We ran r²SCAN on Co3MgP2 (C2/m) and found that its avg. Bader charge (Mg) is 1.68 e, its avg. Bader charge (Co) is -0.04 e and its avg. Bader charge (P) is -0.78 e.

We ran r²SCAN on AlCoZr (Pnma) and found that its avg. Bader charge (Zr) is 1.41 e, its avg. Bader charge (Co) is -2.59 e and its avg. Bader charge (Al) is 1.18 e.

We ran r²SCAN on IrLaSc (Pnma) and found that its avg. Bader charge (La) is 1.17 e, its avg. Bader charge (Sc) is 1.44 e and its avg. Bader charge (Ir) is -2.61 e.

We ran r²SCAN on O8P2PaRb (P-3) and found that its avg. Bader charge (Rb) is 0.92 e, its avg. Bader charge (Pa) is 3.15 e, its avg. Bader charge (P) is 3.86 e and its avg. Bader charge (O) is -1.48 e.

When Ni11Sc3Si4 (P63/mmc) is calculated with r²SCAN, the avg. Bader charge (Sc) is 1.59 e, the avg. Bader charge (Ni) is -0.47 e and the avg. Bader charge (Si) is 0.09 e.

We ran r²SCAN on B6BaNi12 (R-3m) and found that its avg. Bader charge (Ba) is 1.28 e, its avg. Bader charge (Ni) is 0.04 e and its avg. Bader charge (B) is -0.29 e.

We ran r²SCAN on YFeAl (Imma) and found that its avg. Bader charge (Y) is 1.43 e, its avg. Bader charge (Fe) is -1.00 e and its avg. Bader charge (Al) is -0.43 e.

We ran r²SCAN on LaMg2MnN4 (Pmn21) and found that its avg. Bader charge (La) is 1.88 e, its avg. Bader charge (Mg) is 1.69 e, its avg. Bader charge (Mn) is 1.61 e and its avg. Bader charge (N) is -1.72 e.

When Ba2Mg3Ga (R-3m) is calculated with r²SCAN, the avg. Bader charge (Ba) is 0.94 e, the avg. Bader charge (Mg) is -0.03 e and the avg. Bader charge (Ga) is -1.81 e.

When Pd9ZnZr2 (P4/mmm) is calculated with r²SCAN, the avg. Bader charge (Zr) is 1.82 e, the avg. Bader charge (Pd) is -0.46 e and the avg. Bader charge (Zn) is 0.52 e.

We ran r²SCAN on DyK3O9Os2 (P-3m1) and found that its avg. Bader charge (K) is 0.85 e, its avg. Bader charge (Dy) is 2.18 e, its avg. Bader charge (Os) is 2.56 e and its avg. Bader charge (O) is -1.09 e.

We ran r²SCAN+rVV10 on C8H3ClN4S4 (P21/c) and found that its avg. Bader charge (C) is 0.12 e, its avg. Bader charge (H) is 0.18 e, its avg. Bader charge (N) is -0.65 e, its avg. Bader charge (S) is 0.32 e and its avg. Bader charge (Cl) is -0.18 e.

When AgIrScY (F-43m) is calculated with r²SCAN, the avg. Bader charge (Y) is 1.66 e, the avg. Bader charge (Sc) is 1.58 e, the avg. Bader charge (Ir) is -2.24 e and the avg. Bader charge (Ag) is -1.00 e.

We ran r²SCAN on HfPdPtAu (I-4m2) and found that its avg. Bader charge (Hf) is 1.92 e, its avg. Bader charge (Pd) is -0.41 e, its avg. Bader charge (Pt) is -0.88 e and its avg. Bader charge (Au) is -0.64 e.

We ran r²SCAN on H3KO8S2 (P21/c) and found that its avg. Bader charge (K) is 0.91 e, its avg. Bader charge (H) is 0.67 e, its avg. Bader charge (S) is 4.05 e and its avg. Bader charge (O) is -1.38 e.

We ran r²SCAN+rVV10 on Bi2K4Zn (C2221) and found that its avg. Bader charge (K) is 0.74 e, its avg. Bader charge (Zn) is -0.16 e and its avg. Bader charge (Bi) is -1.40 e.